At the HSE06 hybrid DFT level, substitutional Zn in Si-I (charge 0, spin 1, about C3v symmetry, nucleus: Si with 4 Si at 2.35 to 2.37 Å, 3.84 Å from the atom with the most spin, mean of 6 alike) (remark: the ground state is unsure; sensitive to the k-mesh) shows a N↑ − N↓ in the atom's Voronoi cell of 0.037 electrons, a l = 0 projected spin population in the atom's PAW sphere of 0.001 electrons, a p-orbital spin population in the atom's PAW sphere of 0.013 electrons and a d-orbital spin population in the atom's PAW sphere of 0.003 electrons.